Calculated properties

crystal, symmetry, method, mean distance from Zr to its 7 nearest neighbours [Å]
HfZr3O8, P1, r2SCAN, 2.165